the gas-phase oxidative addition RhH(CO)3 + H2 → RhH3(CO)3 by CCSD(T)//ωB97X-D3(BJ) (remark: the same calculation in ωB97M-V missed its lab check on transition metals' reaction enthalpies) -> 298 K reaction enthalpy -20.0 kJ/mol
gas-phase reaction TeH(NHtBu) → Te + tBuNH2 by CCSD(T)//PBE0-D3(BJ) (remark: not checked against measurements; spin-orbit coupling is treated only roughly) -> ΔH_298K for the reaction 50.8 kJ/mol
gas-phase reaction As(OEt)3 + HF → AsF(OEt)2 + EtOH by PBE0-D3(BJ) (remark: not checked against measurements) -> ΔH_298K for the reaction -28.0 kJ/mol, entropy of reaction at 298 K and 1 bar 32 J/(mol K)
gas-phase reaction HCl + Si(OSiH3)3 → H + SiCl(OSiH3)3, second reactant: a molecular model of an E′ centre, which is a threefold Si with an unpaired electron; surface modeled: silica by ωB97M-V//ωB97X-D3(BJ) (remark: not checked against measurements) -> 298 K reaction enthalpy -77.9 kJ/mol, Gibbs free energy of reaction at 100 °C and 1 bar -59.8 kJ/mol, Gibbs free energy of reaction at 200 °C and 1 bar -55.4 kJ/mol, Gibbs free energy of reaction at 300 °C and 1 bar -51.2 kJ/mol, Gibbs free energy of reaction at 400 °C and 1 bar -47.2 kJ/mol
the gas-phase silylation Mo((CH3)3CN)2(N(CH3)2)2 + SiH4 → Mo((CH3)3CN)2(N(CH3)2)(SiH3) + HN(CH3)2 by PW6B95-D3(BJ)//ωB97X-D3(BJ) (remark: not checked against measurements) -> 298 K reaction enthalpy 23.9 kJ/mol
gas-phase SiH2Cl2 activation by Ir(acac)(CO)2 via oxidative addition to form IrH(SiHCl2)(acac)(CO)2, acac: acetylacetonate by PBE0-D3(BJ)//ωB97X-D3(BJ) (remark: the same calculation in ωB97M-V missed its lab check on transition metals' reaction enthalpies) -> 298 K reaction enthalpy -52.4 kJ/mol
the gas-phase reaction Pt(CH2CHCH2)2 → Pt(CH2CHCH2) + CH2CHCH2 by r2SCAN-D4//PBE0-D3(BJ) (remark: not checked against measurements) -> ΔH_298K of reaction 373.3 kJ/mol
gas-phase reaction Al(CH3CH(CH2)CH3)2Cp → AlCp + CH3CH(CH3)CH2CH2CH(CH3)CH3 by CCSD(T)//PBE0-D3(BJ) (remark: not checked against measurements) -> ΔH_298K of reaction 25.4 kJ/mol